[LDA] platinum palladium silicide PtPdSi2 (Pmn2_1), (010) facet, film 11.1 angstroms in thickness: density of electronic states g(E) within roughly 0.2 eV on either side of the Fermi level = 0.294 states/eV per atom
[PBE] tungsten silicide, slab model of the (001) surface, thickness ≈ 12 Å: work function = 4.48 eV